Simulation summary

compound, case, functional, remark, diagonal component of the surface stress tensor along the 5.90 Å cell edge (tension positive) [N/m], surface stress perpendicular to the 5.90 Å cell edge (tensile positive) [N/m], unsigned shear surface stress along the cell's 5.90 Å side [N/m]
4-cation-layer rutile (P42/mnm) TiO2(110) slab in vacuum, "cell: 2×1, cell area: 38 Å², NH3 uptake: 1 per face per cell", r2SCAN+rVV10, not checked against measurements, 1.26, 1.75, 0.01